{"compound": "In6GaSb7", "space_group": "#1", "system": "neutral interstitial Li, relative to the pure elements, supercell of 28 atoms", "method": "HSE06", "remark": "doubtful: it includes the strain energy of another functional's geometry", "formation energy E_f [eV]": 0.05}
{"compound": "Ta3Mo3C4", "space_group": "#99", "method": "HSE06", "computed E_gap [eV]": 0.00}
{"compound": "Sr2YAgSe4", "space_group": "#10", "system": "neutral Y-on-Ag antisite, relative to the pure elements, supercell of 32 atoms", "method": "MACE-MPA-0 (machine-learned potential)", "formation energy E_f [eV]": -3.10}
{"compound": "Pd2CuSn", "space_group": "#123", "method": "SCAN+rVV10", "average DOS within approximately ±0.4 eV of the Fermi level [states/eV per atom]": 0.383}
{"compound": "InAl4P5 (100)", "space_group": "#82", "system": "8.8 Å thick", "method": "HISS", "computed E_gap [eV]": 1.29}
{"compound": "CoSn2", "space_group": "I4/mcm", "system": "Nb substituting for Sn, 6.25% Nb", "method": "LDA", "average DOS within approximately ±0.4 eV of the Fermi level [states/eV per atom]": 0.618}
{"compound": "Ba2Nb2O7 (110)", "space_group": "#12", "system": "18.6 Å thick", "method": "r²SCAN", "CBM depth below vacuum [eV]": 1.73}
{"compound": "AlB2-type VB2", "space_group": "P6/mmm", "system": "Br substituting for B, 1 in 16", "method": "WC", "average DOS within approximately ±0.4 eV of the Fermi level [states/eV per atom]": 0.491}
{"compound": "α-TiCl3", "space_group": "#148", "system": "nanosheet, 2-layer", "method": "LDA", "magnetization M [Bohr magnetons per atom]": 0.25}
{"compound": "Hf3Ta4NbC8", "space_group": "#8", "system": "N replacing C (site 2 of 8), site fraction 1/24", "method": "SevenNet-0 (machine-learned potential)", "substitution energy [eV]": -1.43}
{"compound": "CaMnFeSi2", "space_group": "#119", "system": "Ge replacing Si, dopant: Ge, 25%", "method": "HSE06", "average DOS within approximately ±0.4 eV of the Fermi level [states/eV per atom]": 0.350, "DOS spin polarization near EF [%]": -14.40, "total spin magnetic moment of the cell [Bohr magnetons]": 13.89, "max. atomic spin moment ms [Bohr magnetons]": 4.028}
{"compound": "Ti2Se3", "space_group": "P21/m", "system": "(010) surface, 8.8 Å film", "method": "r2SCAN+D3(BJ)", "workfunction [eV]": 4.76}
{"compound": "Pb3GeO8", "space_group": "#3", "method": "SCAN", "remark": "doubtful: it includes the strain energy of another functional's geometry", "heat of formation [eV/atom]": -1.16}
{"compound": "Ta2NbMoCo2", "space_group": "#42", "method": "r²SCAN", "V/N [Å³/atom]": 15.0}
{"compound": "Sn3AsTe2", "space_group": "#12", "method": "r2SCAN+rVV10", "remark": "doubtful: it includes the strain energy of another functional's geometry", "heat of formation [eV/atom]": -0.18}
{"compound": "RbK2P", "space_group": "#225", "system": "Bi replacing P, site fraction 1/8", "method": "GGA-PBEsol", "substitution energy [eV]": -0.55}
{"compound": "LaYAgAl (110)", "space_group": "#216", "system": "10.4 Å thick", "method": "LDA", "computed E_gap [eV]": 0.00}
{"compound": "CuAl2O4 spinel", "method": "HSE06", "max. atomic spin moment ms [Bohr magnetons]": 0.825}
{"compound": "LaBiO2Se", "space_group": "#11", "method": "HSE06", "V/N [Å³/atom]": 21.0}
{"compound": "InSb-IV", "space_group": "Cmcm", "system": "Ni substituting for In (site 1 of 2), 1 in 12", "method": "HSE06", "remark": "doubtful: the cells may differ in a second way, such as a distortion that only some of them made, so their differences needn't come from the stated change", "average DOS within approximately ±0.4 eV of the Fermi level [states/eV per atom]": 0.332}
{"compound": "BaNd2CoO5 (100)", "space_group": "#71", "system": "3.7 Å thick", "method": "HSE06", "max. atomic spin moment ms [Bohr magnetons]": 2.832}
{"compound": "V5Al", "space_group": "#65", "method": "HSE06", "computed E_gap [eV]": 0.00}
{"compound": "TaIrSi", "space_group": "#62", "system": "Mn replacing Ta, site fraction 1/8", "method": "LDA", "remark": "doubtful: it includes the strain energy of another functional's geometry", "substitution energy [eV]": 1.86}
{"compound": "Na3FeSiCO7", "space_group": "P21/m", "method": "HISS", "remark": "not the ground state", "computed E_gap [eV]": 4.85}